DFT results

Compound & Symmetry & System & Functional & Remark & Formation energy [eV per atom] \\
\hline
V2SeS & C2/m & - & LAK & doubtful: it includes the strain energy of another functional's geometry & -0.7 \\
Ga2AlN3 & P3m1 & P3m1 ordering, 33% unlike pairs & DFT (PBE) & doubtful: it includes the strain energy of another functional's geometry & -0.8 \\
RuNiCu2 & Pmm2 & - & DFT (PBE) & - & 0.2 \\
Zn3SeTe2 & Imm2 & - & r2SCAN meta-GGA & - & -0.6 \\
In4C2Ge & R3m & - & r2SCAN+rVV10 & doubtful: it includes the strain energy of another functional's geometry & 0.8 \\
hexagonal perovskite LaBa3Ru2O9 & - & - & DFT (PBE) & - & -2.2 \\
Sr2VReS6 & Fm-3m & - & r2SCAN meta-GGA & doubtful: it includes the strain energy of another functional's geometry & -1.1 \\
Mg4As2S & P4/mmm & - & PET-OMat-S (machine-learned potential) & - & -0.5 \\
Nb5CN4 & R-3m & - & AM05 & doubtful: it includes the strain energy of another functional's geometry & -1.0 \\
Na2KIrF6 & Fm-3m & - & DFT (PBEsol) & - & -2.0 \\
Ge4SSe2Te & Pmmm & - & DFT (PBEsol) & - & -0.2 \\
LaPdInGa & Cmmm & - & revPBE & doubtful: it includes the strain energy of another functional's geometry & -0.7 \\
CsKSn2I6 & P4/mmm & - & SevenNet-l3i5 (machine-learned potential) & - & -1.0 \\
In3GaAs4 & Cm & - & AM05 & doubtful: it includes the strain energy of another functional's geometry & -0.2 \\
PbTi2SnO6 & Fm-3m & - & DFT (PBEsol) & - & -2.4 \\
HfZrNb2S8 & P2/m & - & DFT (PBE) & - & -0.9 \\